Simulation summary

When the (130) surface of Ca4N2S in Cmcm (ending in CaS over 2 Ca) is calculated with r2SCAN, the outer atoms move out from slab middle (Ca) is 0.14 Å and the outer atoms move out from slab middle (S) is 0.07 Å.
When the (100) surface of rock-salt LuSe in Fm-3m (ending in LuSe over LuSe) is calculated with r2SCAN, the outer atoms move out from slab middle (Lu) is -0.15 Å and the outer atoms move out from slab middle (Se) is 0.48 Å.
We ran r2SCAN on the (001) surface of Zr3Se in P42/n (ending in Se (out of ZrSe) over Zr (out of ZrSe) and Zr) and found that its outer atoms move out from slab middle (Se) is 0.00 Å.
We ran r2SCAN on a Ca(N3)2(001) slab in Fddd, #70 (top layer half a layer of N, then Ca) and found that its outer atoms move out from slab middle (N) is 0.01 Å.